Calculated properties

Cu6TaNbSe8 (space group F-43m), Pr on Cu's site, in the growth that favours it most by r2SCAN with HSE06 band edges (remark: further charges may be stable) -> energy of formation for net charge +2 with the electron chemical potential at the VBM 1.24 eV, energy of formation for net charge +1 with the electron chemical potential at the VBM 1.97 eV, energy of formation for net charge 0 with the electron chemical potential at the VBM 3.62 eV
O2 S1 Se1 Sr2 Zn2 (space group P3m1), Se vacancy by r2SCAN with HSE06 band edges -> E_ZPL (hole capture, initial charge +1) 1.77 eV, structural relaxation energy after a defect of charge +1 captures a hole 1.07 eV, mean phonon energy Eph for capture of a hole by the +1 charge state 25 meV, lower bound to the Huang-Rhys S factor for hole capture at a centre in charge state +1 42.2, classical nonradiative hole-trapping barrier (defect charge +1 before capture) 0.12 eV, PL band maximum ħω_max for radiative capture of a VBM hole in charge state +1 0.70 eV